## cubic In$_2$O$_3$, Mg–vacancy defect pair (Mg$_{\mathrm{In}}$–V$_{\mathrm{In}}$), charge -1, spin 1/2, on the In site with 6 O at a mean 2.18 Å and the In site with 6 O at a mean 2.19 Å, about C1 symmetry, nucleus: O with 4 In at 2.16 to 2.26 Å, 3.61 Å from the atom with the most spin
r2SCAN on HSE06 geometries results
¹⁷O NQCC: -1.28 MHz
N↑ − N↓ in the atom's Voronoi cell: 0.020 electrons

## monoclinic InGaZnO$_4$ (space group P2/m, no. 10), Al–vacancy defect pair (Al$_{\mathrm{Ga}}$–V$_{\mathrm{Zn}}$), Ga and Zn ordered in rows, charge -1, spin 1/2, about C1 symmetry, nucleus: O with 3 In at 2.09 to 2.10 Å, 3.07 Å from the atom with the most spin
r2SCAN on HSE06 geometries results
remark: this charge is never the stable one
¹⁷O NQCC: 2.78 MHz
N↑ − N↓ in the atom's Voronoi cell: 0.075 electrons

## alpha-Al2O3 (space group R-3c), interstitial H, charge 0, spin 1/2, about S6 symmetry, nucleus: O with 4 Al at 1.85 to 1.97 Å, 4.23 Å from the atom with the most spin, mean of 6 alike
r2SCAN on HSE06 geometries results
remark: this charge is never the stable one
¹⁷O NQCC: 2.22 MHz
N↑ − N↓ in the atom's Voronoi cell: 0.002 electrons

## rutile TiO$_2$ (space group P4$_2$/mnm, no. 136), Al on the Ti site, charge +1, spin 1, about Cs symmetry, nucleus: O with 1 Al at 1.95 Å and 2 Ti at 2.15 Å, with the most spin, mean of 2 alike
r2SCAN on HSE06 geometries results
¹⁷O NQCC: -12.6 MHz
N↑ − N↓ in the atom's Voronoi cell: 0.796 electrons

## HfO2 (space group Pca21), C on O's site, charge -1, spin 1/2, on the O site with 4 Hf at a mean 2.18 Å, about C1 symmetry, nucleus: O with 3 Hf at 2.02 to 2.16 Å, 2.84 Å from the atom with the most spin
r2SCAN on HSE06 geometries results
remark: the electron may be partly the host's own
¹⁷O NQCC: 1.62 MHz
N↑ − N↓ in the atom's Voronoi cell: 0.015 electrons

## monoclinic ZrO$_2$, Ti on the Zr site, charge +2, spin 1, about C1 symmetry, nucleus: O with 3 Zr at 2.04 to 2.16 Å, 2.78 Å from the atom with the most spin
r2SCAN on HSE06 geometries results
remark: a lower, rearranged state exists
¹⁷O NQCC: 0.88 MHz
N↑ − N↓ in the atom's Voronoi cell: 0.040 electrons

## HfZrO4 (space group Pc), Ga on Hf's site, polar orthorhombic phase, Hf and Zr in alternate (001) planes, charge +1, spin 1, about C1 symmetry, nucleus: O with 1 Ga at 2.01 Å, 1 Zr at 2.35 Å and 1 Hf at 2.47 Å, with the most spin
r2SCAN on HSE06 geometries results
remark: a lower, rearranged state exists
¹⁷O NQCC: -12.2 MHz
N↑ − N↓ in the atom's Voronoi cell: 0.821 electrons

## quartz (SiO$_2$) (space group P3$_2$21, no. 154), Mg–P defect pair (Mg$_{\mathrm{Si}}$–P$_{\mathrm{Si}}$), charge 0, spin 1/2, about C1 symmetry, nucleus: O with 1 Si at 1.56 Å and 1 Mg at 1.83 Å, 3.05 Å from the atom with the most spin
r2SCAN on HSE06 geometries results
remark: HSE06, which gave the structure, may spread the hole too far
¹⁷O NQCC: -1.85 MHz
N↑ − N↓ in the atom's Voronoi cell: 0.078 electrons

## wurtzite ZnO (space group P63mc), Mg on Zn's site next to a vacancy of Zn, charge 0, spin 1, about C1 symmetry, nucleus: O with 3 Zn at 2.01 Å, with the most spin
r2SCAN on HSE06 geometries results
¹⁷O NQCC: -6.54 MHz
N↑ − N↓ in the atom's Voronoi cell: 0.556 electrons

## cassiterite (SnO$_2$), vacancy–vacancy defect pair (V$_{\mathrm{O}}$–V$_{\mathrm{Sn}}$), charge -1, spin 1/2, about C1 symmetry, nucleus: O with 3 Sn at 2.07 to 2.08 Å, 2.63 Å from the atom with the most spin
r2SCAN on HSE06 geometries results
¹⁷O NQCC: 5.26 MHz
N↑ − N↓ in the atom's Voronoi cell: 0.080 electrons

## monoclinic Ga$_2$O$_3$, Mn on the Ga site, charge +1, spin 3/2, on the Ga site with 6 O at a mean 2.00 Å, about Cs symmetry, nucleus: O with 2 Ga at 1.87 to 2.00 Å and 1 Mn at 1.88 Å, 1.88 Å from the atom with the most spin, mean of 2 alike
r2SCAN on HSE06 geometries results
¹⁷O NQCC: 5.61 MHz
N↑ − N↓ in the atom's Voronoi cell: 0.034 electrons

## 4H-SiC (space group P6$_3$mc, no. 186), N–O defect pair (N$_{\mathrm{i}}$–O$_{\mathrm{i}}$), 4H polytype, charge +2, spin 1/2, about Cs symmetry, nucleus: O with 1 C at 1.43 Å and 2 Si at 1.71 to 1.74 Å, part of the defect, 2.11 Å from the atom with the most spin
r2SCAN on HSE06 geometries results
¹⁷O NQCC: 8.70 MHz
N↑ − N↓ in the atom's Voronoi cell: 0.015 electrons

## alpha-quartz GeO$_2$, N on the O site, charge +1, spin 1, about C1 symmetry, nucleus: O with 2 Ge at 1.72 to 1.77 Å, 2.79 Å from the atom with the most spin
r2SCAN on HSE06 geometries results
remark: a lower, rearranged state exists
¹⁷O NQCC: -7.16 MHz
N↑ − N↓ in the atom's Voronoi cell: 0.055 electrons

## h-BN (space group P63/mmc), O on N's site, at the measured lattice, charge 0, spin 1/2, about Cs symmetry, nucleus: O with 3 B at 1.44 to 1.61 Å, part of the defect, 1.61 Å from the atom with the most spin
r2SCAN on HSE06 geometries results
¹⁷O NQCC: 4.72 MHz
N↑ − N↓ in the atom's Voronoi cell: 0.055 electrons